Cd2SiGeO6 (space group R3) | SCAN (remark: doubtful: it includes the strain energy of another functional's geometry) | ΔH$_{mix}$ relative to CdSiO$_3$ (R-3) and CdGeO$_3$ (R-3): 5.161 meV atom⁻¹